First-principles data

Calculations on a Zn atom (bonded to 4 O; 2.48 Å from the defect) at interstitial H (charge +1; as a hydroxyl; nearest metals Zn at 2.5 Å, Zn at 2.5 Å, In at 2.8 Å, In at 2.8 Å and Ga at 2.9 Å) in low-density a-InGaZnO4 model with ρ = 5.24 g·cm⁻³ with r2SCAN (remark: such values missed their lab check; a learned potential made the glass; includes a lasting rearrangement of the glass) yield a quadrupole coupling C_Q of ⁶⁷Zn of -23.4 MHz and a field-gradient asymmetry η of 0.37.